First-principles data

We ran r2SCAN+rVV10 on the reaction O-AlH2(NMe3)* + NH3 → O-AlH(NH2)(NMe3)* + H2 (co-reactant's ligand exchange; following O-H* + AlH3(NMe3) → O-AlH2(NMe3)* + H2; the grafted Al is bonded to one O of the surface) on (101)-oriented alpha-cristobalite SiO₂ with a silanol number of 4.9 OH/nm2 (all single silanols) (cell area 1.63 nm²) (remark: not checked against measurements) and found that its E_ads before reaction (negative = bound) is -0.74 eV, its reaction energy with reactants and products at infinite separation is -0.99 eV, its net energy change for adsorption plus surface reaction, starting from separated reactants and excluding product desorption is -1.06 eV and its energy cost of releasing the product molecule from the surface into the gas phase is 0.08 eV.